Calculated properties

HgAlSbTe (space group Pmm2, #25) by r²SCAN => E_form -0.21 eV/atom
CaAsPO6 (space group P-6c2, #188), (11-22) slab by r²SCAN => E_surf 0.86 J/m2
LiCaPdAgSb2 (space group R3m, #160) by r2SCAN+rVV10 => lowest of the three principal plasma energies 3.89 eV, second-highest principal plasma energy divided by the highest 1, solar-weighted absorptance of a planar surface 44 %, daylight transmittance at a film thickness of 10 nm 84 %, plasmonic figure of merit −ε′/ε″ at 633 nm 0.58, reflectivity at 633 nm 36 %
GaAlH4SeSBrCl5 (space group P1, #1) by r²SCAN => electronic dielectric permittivity εel (r2SCAN meta-GGA) 2.93
CaCu4N2 (space group P4_2/mnm, #136) by r²SCAN => E_form 0.11 eV/atom
W5Re3 (space group P-4m2, #115) by r2SCAN with the coupling to phonons => Sommerfeld constant γ from r2SCAN 33.99 mJ/(mol K²)
HfZr2N4 (space group Fd-3m, #227) by r2SCAN, quasi-harmonic to first order => r2SCAN-calculated average linear thermal expansivity at T = 300 K 6.1 ppm/°C, r2SCAN average linear TEC in the range 300–1000 K 7.2 ppm/°C, thermodynamic Gruneisen parameter γth at T = 300 K from the r2SCAN meta-GGA 1.71, constant-volume thermal pressure coefficient at 300 K from the r2SCAN functional 4.01 MPa/K
Cu2AuVSe4 (space group P-3m1, #164), (10-10) slab by r²SCAN => E_surf 0.30 J/m2
full-Heusler Fe2TiGe (space group Fm-3m, #225), temperature: 300, bands: hse06, carriers: electrons, doping: 19 by phonons at Γ and the response to a field (r2SCAN) => εs (AMSET input) 52.9, effective energy of the polar optical phonons 47 meV
LiLaMg2 (space group F-43m) by a learned potential, quasi-harmonic to first order, on a structure that the potential relaxed and DFT didn't => mean linear thermal expansivity at 300 K calculated with a machine-learned force field (MLFF) 21.5 ppm/°C, MLIP-predicted mode-averaged Gruneisen parameter at T = 300 K 1.29, thermal pressure coefficient at 300 K from a machine-learning potential 1.97 MPa/K, a-axis CTE at 300 K (MLIP) 21.5 ppm/°C, b-axis CTE at 300 K (ML potential) 21.5 ppm/°C, αc (300 K, MLIP) 21.5 ppm/°C
MgWSiO6 (space group P312, #149) by r²SCAN => volume per atom 9.3 Å^3/atom
Ca6Mg(CO3)7 (space group R-3) by r²SCAN => electronic dielectric permittivity εel (r2SCAN meta-GGA) 2.65